Simulation summary

| Crystal | Symmetry | Theory | Volume [Å³ per atom] |
|---|---|---|---|
| TlIn | R-3m | MS2 | 26.7 |